Simulation summary

| Crystal | Symmetry | System | Theory | Remark | Result |
|---|---|---|---|---|---|
| VMoAl₂N₄ | P3m1 | - | GGA-PBEsol | - | lowest optical phonon at the zone centre (negative if imaginary) 54.87 cm⁻¹ |
| chalcopyrite AlGaN₂ | - | (001) plane strained biaxially by -2.25% | GGA-PBEsol | - | lowest optical phonon at the zone centre (negative if imaginary) 208.5 cm⁻¹; mean lattice thermal conductivity at 300 K 104.8 W/(m K); lattice thermal conductivity across the c axis at 300 K 100.5 W/(m K); lattice thermal conductivity along the c axis at 300 K 113.2 W/(m K); mean lattice thermal conductivity at 300 K with a single isotope of each element 110.8 W/(m K) |
| PtMo | Pmma | (010) plane strained biaxially by -2.4% | DFT-LDA | - | lowest optical phonon at the zone centre (negative if imaginary) 97.44 cm⁻¹ |
| AlKTe₂ | C2 | in the unit cell of KAlSe₂ | r²SCAN | - | lowest optical phonon at the zone centre (negative if imaginary) 34.49 cm⁻¹; mean electronic relative permittivity 4.715; long-wavelength refractive index (mean over directions) 2.171 |
| Ge₃Si₂C | P3m1 | - | GGA-PBEsol | - | lowest optical phonon at the zone centre (negative if imaginary) 68.55 cm⁻¹ |
| NbAs | I41md | +1.8% shear strain between [100] and [001] | N12 | - | lowest optical phonon at the zone centre (negative if imaginary) 155.3 cm⁻¹ |
| HgGeS | P3m1 | (0001) plane strained biaxially by +1.2% | DFT-LDA | doubtful: it relaxed to a cell whose proportions differ from the given one's by over 8% | lowest optical phonon at the zone centre (negative if imaginary) 31.07 cm⁻¹ |
| thortveitite-type Co₂P₂O₇ | - | - | GGA-PBEsol | - | lowest optical phonon at the zone centre (negative if imaginary) 54.25 cm⁻¹ |
| Ti6Ga2C | P-62m | - | MACE-MPA-0 (machine-learned potential) | - | lowest optical phonon at the zone centre (negative if imaginary) 78.06 cm⁻¹ |
| Ba2HgTe2F2 | P-4m2 | - | PBEsol+D3 | - | lowest optical phonon at the zone centre (negative if imaginary) 40.42 cm⁻¹ |
| L21 AlCu₂Ti | - | - | PET-OMAD-S (machine-learned potential) | - | lowest optical phonon at the zone centre (negative if imaginary) 132.4 cm⁻¹ |
| AlHf₂C | R3m | - | r²SCAN | - | lowest optical phonon at the zone centre (negative if imaginary) 137.7 cm⁻¹ |